We ran PBEsol+D3(BJ) on a nanosheet of Ga$_{3}$In$_{3}$SeS$_{2}$Te$_{3}$ (remark: doubtful: it includes the strain energy of another functional's geometry) and found that its energy of mixing from InGaSeTe and InGaSTe as such sheets is -1.211 meV/atom.